First-principles data

## NiO6ScSiY in R3
PBEsol+U results
remark: doubtful: it includes the strain energy of another functional's geometry
ΔH_mix relative to NiY2SiO6 (R-3) and NiSc2SiO6 (R-3): 8.236 meV per atom